- Y₂VAu₃ (space group R3̄m): DFT-PBEsol elastic stiffness constant C13 82.16 GPa, elastic stiffness constant C33 186.4 GPa, elastic stiffness constant C44 43.09 GPa, largest atomic spin magnetic moment 2.250 Bohr magnetons, Poisson's ratio (Voigt–Reuss–Hill average) 0.347, longitudinal sound velocity vl (polycrystalline) 3.708 km s⁻¹
- LaYSeP (space group R3m): DFT-PBEsol elastic stiffness constant C13 62.38 GPa, elastic stiffness constant C33 122.5 GPa, elastic stiffness constant C44 68.58 GPa, free-carrier plasma energy averaged over all directions 4.358 eV, intraband plasma frequency ωp (E ∥ ab) 4.518 eV, ωp ∥ c 4.019 eV
- Tl₂Se₅ (space group I4/m): DFT-PBEsol elastic stiffness constant C13 11.12 GPa, elastic stiffness constant C33 63.01 GPa, elastic stiffness constant C44 6.34 GPa, Poisson's ratio (Voigt–Reuss–Hill average) 0.252, longitudinal sound velocity vl (polycrystalline) 2.301 km s⁻¹, vt (polycrystal) 1.326 km s⁻¹
- CaLuS₂ (space group P4/mmm): DFT (LDA) elastic stiffness constant C13 21.29 GPa, elastic stiffness constant C33 245.3 GPa, elastic stiffness constant C44 41.81 GPa, Poisson's ratio (Voigt–Reuss–Hill average) 0.237, longitudinal sound velocity vl (polycrystalline) 5.424 km s⁻¹, vt (polycrystal) 3.184 km s⁻¹
- MoCu₂Al (space group P4mm): DFT-PBEsol elastic stiffness constant C13 157.8 GPa, elastic stiffness constant C33 195.9 GPa, elastic stiffness constant C44 128.5 GPa, free-carrier plasma energy averaged over all directions 5.121 eV, intraband plasma frequency ωp (E ∥ ab) 5.478 eV, ωp ∥ c 4.319 eV
- NaCa₂BiO (space group P4/mmm): DFT-PBEsol elastic stiffness constant C13 23.73 GPa, elastic stiffness constant C33 100.1 GPa, elastic stiffness constant C44 42.31 GPa, Poisson's ratio (Voigt–Reuss–Hill average) 0.186, longitudinal sound velocity vl (polycrystalline) 4.653 km s⁻¹, vt (polycrystal) 2.890 km s⁻¹
- Mg₅S₄Te (space group I4̄m2): DFT (LDA) elastic stiffness constant C13 49.76 GPa, elastic stiffness constant C33 60.87 GPa, elastic stiffness constant C44 23.20 GPa, Poisson's ratio (Voigt–Reuss–Hill average) 0.366, longitudinal sound velocity vl (polycrystalline) 5.408 km s⁻¹, vt (polycrystal) 2.485 km s⁻¹
- FrScO2 (space group I-42d): DFT-PBEsol elastic stiffness constant C13 41.76 GPa, elastic stiffness constant C33 56.91 GPa, elastic stiffness constant C44 10.64 GPa, Poisson's ratio (Voigt–Reuss–Hill average) 0.370, longitudinal sound velocity vl (polycrystalline) 3.435 km s⁻¹, vt (polycrystal) 1.558 km s⁻¹
- scandium(III) selenide (space group P3̄m1): rev-vdW-DF2 elastic stiffness constant C13 13.27 GPa, elastic stiffness constant C33 39.48 GPa, elastic stiffness constant C44 3.95 GPa, Poisson's ratio (Voigt–Reuss–Hill average) 0.311
- Ba3STe2 (space group P-3m1): DFT (LDA) elastic stiffness constant C13 30.30 GPa, elastic stiffness constant C33 56.94 GPa, elastic stiffness constant C44 32.78 GPa, Poisson's ratio (Voigt–Reuss–Hill average) 0.268, longitudinal sound velocity vl (polycrystalline) 3.612 km s⁻¹, vt (polycrystal) 2.034 km s⁻¹
- Pt3Cd (space group P4/mmm): BEEF-vdW elastic stiffness constant C13 144.2 GPa, elastic stiffness constant C33 227.6 GPa, elastic stiffness constant C44 62.61 GPa, Poisson's ratio (Voigt–Reuss–Hill average) 0.360, longitudinal sound velocity vl (polycrystalline) 3.710 km s⁻¹, vt (polycrystal) 1.735 km s⁻¹
- HfTiNbSn (space group P4mm): DFT-PBEsol elastic stiffness constant C13 97.15 GPa, elastic stiffness constant C33 189.2 GPa, elastic stiffness constant C44 75.40 GPa, Poisson's ratio (Voigt–Reuss–Hill average) 0.316, longitudinal sound velocity vl (polycrystalline) 4.581 km s⁻¹, vt (polycrystal) 2.374 km s⁻¹
- YScCu (space group I4mm): DFT-HSE06 elastic stiffness constant C13 40.68 GPa, elastic stiffness constant C33 111.3 GPa, elastic stiffness constant C44 36.43 GPa, Poisson's ratio (Voigt–Reuss–Hill average) 0.256, longitudinal sound velocity vl (polycrystalline) 4.824 km s⁻¹, vt (polycrystal) 2.763 km s⁻¹
- Mg₂CdZnTe₄ (space group P4̄m2): DFT-PBEsol elastic stiffness constant C13 34.38 GPa, elastic stiffness constant C33 53.58 GPa, elastic stiffness constant C44 18.57 GPa, Poisson's ratio (Voigt–Reuss–Hill average) 0.343, longitudinal sound velocity vl (polycrystalline) 3.530 km s⁻¹, vt (polycrystal) 1.725 km s⁻¹
- ZrTiAg (space group I4mm): DFT-HSE06 elastic stiffness constant C13 92.94 GPa, elastic stiffness constant C33 147.0 GPa, elastic stiffness constant C44 73.27 GPa, Poisson's ratio (Voigt–Reuss–Hill average) 0.300, longitudinal sound velocity vl (polycrystalline) 5.040 km s⁻¹, vt (polycrystal) 2.696 km s⁻¹
- TiV2S4Se2 (space group P-3m1): r2SCAN+rVV10 elastic stiffness constant C13 13.59 GPa, elastic stiffness constant C33 40.55 GPa, elastic stiffness constant C44 14.49 GPa, largest atomic spin magnetic moment 1.193 Bohr magnetons, Poisson's ratio (Voigt–Reuss–Hill average) 0.258